Formula	System	Theory	Remark	Result
bare Si(100) slab with p(2×2) dimer buckling	intact adsorbed Ta(NtBu)(NEt2)3, θ = 0.42 nm⁻²	r²SCAN on r²SCAN+rVV10 geometries	at best metastable, as a reacted form is lower	change in vacuum level on adsorption (after minus before) -1.16 eV
adsorbed Al(C2H5)3 on IrAl(110) (mixed Al/Ir termination, 15.6 Ir/nm² preadsorbed)	cell cross-section 1.02 nm^2	r²SCAN+rVV10//rev-vdW-DF2	the same calculation in rev-vdW-DF2 missed its lab check on clean surfaces; a bond is so stretched that an adsorbate may be little more than its pieces; an adsorbed state may be short-lived; it may split as it lands	E_ads (negative if bound) -3.63 eV
4H-SiC	Be_{Si}-Ti_{Si} complex, 4H polytype, charge -1, spin 1/2, on the hexagonal site of Si and the quasi-cubic site of Si, about C1 symmetry, nucleus: Si with 4 C at 1.86 to 1.90 Å, 1.86 Å from the atom with the most spin, the 2nd highest in isotropic coupling's size of 3 such	PBEsol on HSE06 geometries	-	local spin population from Voronoi analysis 0.007 electrons
unsupported 8-cation-layer (101) slab cleaved from ferroelectric o-ZrO2 (Pca21)	polar along c, added OH⁻/H⁺ ion pairs at 2 per 37 Å² cell, anion on the positive face and cation on the negative	LDA on r²SCAN+rVV10 geometries	not checked against measurements; includes the effect of the field from its faces' net charge; the bare film is only metastable; it may have no barrier to the lower form; only metastable	ΔE_rxn per pair of charges added to the faces (clean-slab reference, H2O consumed, exothermic if negative) -2.349 eV
the gas-phase ligand exchange TiH2I2 + BH3 → TiH3I + BH2I	-	CCSD(T)//ωB97X-D3(BJ)	not checked against measurements	enthalpy change from reactants to products at 298 K 134.1 kJ/mol
Al(CH3)2BrCl* dissociation to Al(CH3)2Cl* + Br* on the (110) face of Al-terminated D0₂₃ (ZrAl3-type) ZrAl3	-	harmonic transition-state theory on rev-vdW-DF2	this method missed its lab check on barriers; DFT didn't follow the whole path	log10 of the rate constant of the forward reaction in s⁻¹ at 200 °C 8.1; log10 of the rate constant of the forward reaction in s⁻¹ at 300 °C 8.9; log10 of the rate constant of the forward reaction in s⁻¹ at 400 °C 9.5; log10 of the site-normalized backward rate constant in s⁻¹ at unit coverages, 300 °C 5.1
InSb (F-43m) with Se on 3.12% of the Sb sites (4.5×10²⁰ cm⁻³)	periodic array of neutral dopants, at the undoped r2SCAN+rVV10 lattice, no spin-orbit coupling	LAK on r²SCAN geometries	the same calculation in HSE06 missed its lab check	absorption-edge blueshift of the pristine host in the rigid-band approximation (RBA) at equivalent electron doping 0.936 eV; optical effective mass for the same electron doping modeled by a rigid Fermi-level shift in the undoped host 0.185 m0; unscreened plasma energy of the undoped host in the rigid-band approximation at the same electron concentration 1.83 eV
Cu(dmap)2 adsorbed on Al/Cu-terminated θ-CuAl2(101)	dmap: 1-dimethylamino-2-propoxide	optB88-vdW//rev-vdW-DF2	the same calculation in rev-vdW-DF2 missed its lab check on binding energies; a bond is so stretched that an adsorbate may be little more than its pieces; some starts fell apart, so it may be short-lived	free energy of adsorption with harmonic vibrational contributions at 200 °C and 10 Pa -2.93 eV; free energy of adsorption with harmonic vibrational contributions at 300 °C and 10 Pa -2.65 eV; free energy of adsorption with harmonic vibrational contributions at 400 °C and 10 Pa -2.37 eV